r²SCAN+rVV10, without spin-orbit coupling, averaged at 300 K, over all directions predicts that SrCa2Sb2 [P-3m1] has an average effective mass of holes of 0.65 m₀.
r²SCAN, without spin-orbit coupling, averaged at 300 K, over all directions gives chalcopyrite zinc silicon diarsenide an average effective mass of holes of 0.35 m₀.